First-principles data

compound  symmetry  functional  formation energy from the elements [eV per atom]
GaTiO₃ (gallium titanium oxide)  P-31m, trigonal  r²SCAN+U  -2.68
GaTi3O6  P1  r²SCAN+U  -2.92